Calculations on bilayer HfS2 (antiparallel, AbC AcB stacking) (at 1 GPa vertical pressure, sites listed from the bottom up, capitals for anions) with optB86b-vdW (remark: not checked against measurements; sensitive to the choice of valence shells) yield an interlayer distance between facing atomic planes of 2.894 Å.